| Formula | Space group | Functional | Result |
|---|---|---|---|
| LiBa<sub>4</sub>Mo<sub>2</sub>N<sub>7</sub> | P2/c | DFT (r2SCAN) | formation energy relative to the convex hull 0.0 meV/atom; cohesive energy (E<sub>coh</sub>) 4.93 eV atom⁻¹; ρ 5.46 g/cm³ |
| MgZnTi<sub>2</sub>O<sub>6</sub> | C2/c | r2SCAN + spin-orbit coupling | energy separation of the spin-split valence bands 0.00 meV; spin-splitting parameter α of the valence band 0.00 eV Å; conduction-band spin splitting 0.00 meV; spin-splitting coefficient α for conduction electrons 0.00 eV Å |